r2SCAN run on TaB2 [P6/mmm], Li migration by the interstitial mechanism finished: magnetic moment of the lithium atom in the minimum-energy configuration = 0 μ_B, relaxation volume in the lowest-energy state = 15.2 Å3, shortest Li–B interatomic distance in the most stable configuration = 1.93 Å